Simulation summary

| compound | space group | system | functional | remark | result |
|---|---|---|---|---|---|
| ZrTi2VN4 | R-3m | - | r2SCAN | - | volume 9.9 Å³/atom |
| cubic UCo | I2₁3, No. 199 | (110) slab, thickness t = 13.2 Å | PBEsol | - | work function 3.49 eV |
| tetragonal LaRhGa₅ | P4/mmm, No. 123 | - | HSE06 | - | density of states within about 0.4 eV of the Fermi level 0.269 states/eV per atom |
| trigonal Sr₃Fe₂CoO₉ | P3̄m1, No. 164 | Ta_Sr center (site 1 of 2), 1 of 9 replaced | r2SCAN | doubtful | substitution energy 1.47 eV |
| triclinic In₇P₄Sb₃ | P1, No. 1 | Va_Sb⁰ center (site 1 of 3), 28-atom host supercell, chemical potentials taken from the elemental phases | PBEsol | - | formation energy 1.85 eV |
| LiSnAs | R-3m | - | PET-OMat-S (machine-learned potential) | - | volume 23.1 Å³/atom |
| tetragonal Ru₂CoNiAl₄ | I4/mmm, No. 139 | (100) slab, thickness t = 4.2 Å | PBEsol | - | calculated band gap 0.00 eV |
| triclinic CaRhAl₁₁ | P1̄, No. 2 | Va_Al⁰ center (next to 8 Al and 2 Rh), 26-atom host supercell, chemical potentials taken from the elemental phases | r2SCAN | - | formation energy 0.42 eV |